{"compound": "HCOOH(a) → CHOH(a) + O(a) on Ru(10-15) precovered with 0.6 p-cymene/nm²", "system": "1.69 nm² cell, cymene: p-cymene", "method": "r2SCAN+rVV10//rev-vdW-DF2", "remark": "the same calculation in rev-vdW-DF2 missed its lab check on clean surfaces' barriers; the barrier may be far too high, as the path may not begin at the reactant's lowest pose; the search may have missed a lower arrangement of the layer; any barrier to entering the layer is left out", "energy of the transition state relative to the gas-phase reactant [eV]": -0.64}